Simulation summary

1. ZrTiSi2, (100)-oriented film, about 10 Å thick (on the ordered crystal's own axes): GGA-PBE density of states within about 0.2 eV of the Fermi level 0.575 states/eV per atom
2. CoAl6 (space group I4/mmm), (100) surface, 5.6 Å film: GGA-PBEsol density of states within about 0.2 eV of the Fermi level 0.498 states/eV per atom
3. Cu2Sb-type manganese aluminum germanide(100) surface (space group P4/nmm, No. 129), 3.8 Å film: GGA-PBEsol density of states within about 0.2 eV of the Fermi level 0.824 states/eV per atom, largest spin moment on one atom 2.854 μB
4. orthorhombic RuPtO4(100) surface (space group Cmmm, No. 65), 9.7 Å film: GGA-PBE density of states within about 0.2 eV of the Fermi level 0.579 states/eV per atom, spin polarisation near the Fermi level 7.90 %, largest spin moment on one atom 0.267 μB
5. monoclinic SnGe(100) surface (space group C2/m, No. 12), 10.7 Å film: GGA-PBEsol (remark: doubtful) density of states within about 0.2 eV of the Fermi level 0.370 states/eV per atom
6. orthorhombic TiNbO4(100) surface (space group Cmmm, No. 65), 10.0 Å film: GGA-PBE (remark: doubtful: the average over energy may be far from the value at the Fermi level itself, and can even change the other way) density of states within about 0.2 eV of the Fermi level 0.456 states/eV per atom
7. L12 Fe3Pt(111) surface (space group Pm-3m, No. 221), 6.5 Å film: r²SCAN density of states within about 0.2 eV of the Fermi level 1.101 states/eV per atom, spin polarisation near the Fermi level -78.15 %, largest spin moment on one atom 3.119 μB
8. hexagonal niobium disilicide: GGA-PBE density of states within about 0.2 eV of the Fermi level 0.389 states/eV per atom
9. LiHg3, (0001)-oriented film, about 7 Å thick: r²SCAN (remark: doubtful) density of states within about 0.2 eV of the Fermi level 0.425 states/eV per atom
10. monoclinic PbSi3CGe3(010) surface (space group Cm, No. 8), 7.7 Å film: GGA-PBEsol density of states within about 0.2 eV of the Fermi level 0.276 states/eV per atom
11. monoclinic Ni3Ga4 (space group C2/m, No. 12): GGA-PBE density of states within about 0.2 eV of the Fermi level 0.465 states/eV per atom
12. rock-salt TiC (space group Fm-3m), (001) surface, 8.6 Å film: GGA-PBEsol density of states within about 0.2 eV of the Fermi level 0.163 states/eV per atom